Calculated properties

compound, space group, case, theory, remark, result, experiment
TiO2, "Pnma, orthorhombic", -, DFT-r2SCAN, -, calculated Eg^dir 3.605 eV, "TiO2 (anatase, I41/amd): smallest direct gap 3.5 eV"
ordered NiSe0.5S0.5, "P3m1, trigonal", "B_S, sublattice concentration 1/9", DFT-r2SCAN, doubtful: it includes the strain energy of another functional's geometry, energy of substitution 1.00 eV, -